At the r2SCAN+rVV10 level, Cs18O4Te3 in P21/m shows a density of 3.83 g/cm³, a cohesive energy of 2.37 eV/atom and a states at Fermi level of 0.095 per eV per atom.

According to r2SCAN, beta-Li$_3$TaO$_4$ in C2/c has a density of 5.93 g/cm³, an energy above competing phases of -26 meV/atom and a cohesive energy of 5.72 eV/atom.